Computed values

When Ca2Fe12P7 (Pm) is calculated with DFT (r2SCAN), the magnetisation is 0.007 T and the spin polarisation at Fermi level is -31 %.

When CuMnSb<sub>2</sub>Se<sub>5</sub> (Cmc2<sub>1</sub>, orthorhombic) is calculated with r2SCAN+rVV10, the magnetisation is 0.22 T and the spin polarisation at Fermi level is 88 %.

We ran DFT (r2SCAN) on Zr<sub>6</sub>FeSe<sub>2</sub> (P-62m, hexagonal) and found that its magnetisation is 0.080 T and its spin polarisation at Fermi level is 0.0 %.

We ran r2SCAN+rVV10 on TiBiH (P4/nmm, tetragonal) and found that its magnetisation is 0.028 T and its spin polarisation at Fermi level is 4 %.

When Pu7AsCl12 (R-3) is calculated with r2SCAN+U, the magnetisation is 0.72 T and the spin polarisation at Fermi level is 100 %.

We ran DFT (r2SCAN) on Rh<sub>4</sub>IrCu (C2/m, monoclinic) and found that its magnetisation is 0.22 T and its spin polarisation at Fermi level is -7 %.

We ran DFT (r2SCAN) on Ni<sub>4</sub>IrPt<sub>5</sub> (P4/mmm, tetragonal) and found that its magnetisation is 0.43 T and its spin polarisation at Fermi level is -36 %.

We ran DFT (r2SCAN) on Zr2FeAl3 (R-3m) and found that its magnetisation is 0.19 T and its spin polarisation at Fermi level is 23 %.

We ran DFT (r2SCAN) on Ta<sub>6</sub>MnAl (Pm-3, cubic) and found that its magnetisation is 0.055 T and its spin polarisation at Fermi level is -20 %.

We ran DFT (r2SCAN) on CuPt<sub>2</sub>RhO<sub>6</sub> (Cmmm, orthorhombic) and found that its magnetisation is 0.17 T and its spin polarisation at Fermi level is -86 %.

We ran DFT (r2SCAN) on HfRhLi$_4$O$_6$ (#5) and found that its magnetisation is 0.10 T.

We ran DFT (r2SCAN) on ScMgSi (Pnma) and found that its magnetisation is 0.064 T and its spin polarisation at Fermi level is 9 %.

We ran DFT (r2SCAN) on CuTa<sub>2</sub>O<sub>6</sub> (copper(II) tantalate) (Pmmm, orthorhombic) and found that its magnetisation is 0.055 T.

When ZrCo<sub>5</sub> (P6/mmm, hexagonal) is calculated with DFT (r2SCAN), the magnetisation is 1.12 T and the spin polarisation at Fermi level is -58 %.

We ran r2SCAN+U+rVV10 on CuMn<sub>5</sub>Cl<sub>12</sub> (C2/m, monoclinic) and found that its magnetisation is 0.69 T.

When MnCo7 (Fm-3m) is calculated with DFT (r2SCAN), the magnetisation is 2.07 T and the spin polarisation at Fermi level is -57 %.

We ran DFT (r2SCAN) on Ba<sub>2</sub>GdPaO<sub>6</sub> (C2/m, monoclinic) and found that its magnetisation is 0.48 T.

When EuB<sub>2</sub>S<sub>4</sub> (P2<sub>1</sub>/c, monoclinic) is calculated with DFT (r2SCAN), the magnetisation is 0.63 T.

When RbNi<sub>3</sub>(CO<sub>3</sub>)<sub>4</sub> (R32, rhombohedral) is calculated with r2SCAN+U, the magnetisation is 0.27 T and the spin polarisation at Fermi level is 100 %.

When SnV2O6 (P-31m) is calculated with DFT (r2SCAN), the magnetisation is 0.25 T and the spin polarisation at Fermi level is 100 %.

When CsNp<sub>2</sub>S<sub>5</sub> (Immm, orthorhombic) is calculated with r2SCAN+rVV10, the magnetisation is 0.29 T.

We ran DFT (r2SCAN) on ScMnRuH<sub>6</sub> (F-43m, cubic) and found that its magnetisation is 0.65 T and its spin polarisation at Fermi level is -88 %.

We ran DFT (r2SCAN) on La<sub>2</sub>Mn<sub>3</sub>RhP<sub>4</sub> (P-4m2, tetragonal) and found that its magnetisation is 0.24 T and its spin polarisation at Fermi level is 29 %.

When Co<sub>2</sub>Be (I4/mmm, tetragonal) is calculated with DFT (r2SCAN), the magnetisation is 1.14 T and the spin polarisation at Fermi level is -35 %.